r²SCAN on a learned potential's paths gives As migration by the interstitial mechanism in TaAs (I41md) (path: the easiest) a migration barrier of 1.40 eV.
r²SCAN with HSE06 band edges gives a V_{S} center in 4H-zinc(II) sulfide (2b position, fractional coordinates 1/3, 2/3, 0.44) a transition level above valence band (+2/0) of 1.60 eV, a transition level below conduction band (+2/0) of 1.80 eV, a transition level above valence band (0/-1) of 3.00 eV, a transition level below conduction band (0/-1) of 0.40 eV, a transition level above valence band (-1/-2) of 3.05 eV and a transition level below conduction band (-1/-2) of 0.36 eV.